## O penetration into stepped Ir(211), 1.4 O atoms/nm², from its most stable site on the surface to that up to 2.15 Å deep
rev-vdW-DF2 results
remark: this method missed its lab check; a lower route may have been missed; the saddle leads to a state with a displaced host atom
rate prefactor ν at 300 °C: 4.6e+12 s⁻¹